First-principles data

[DFT-PBEsol] InGaAl8N10 (space group P4/m): mixing energy relative to GaAl₄N₅ and InAl₄N₅ in the I4/m structure = 10.66 meV/atom, directionally averaged hole effective mass (harmonic mean) = 1.631 m_0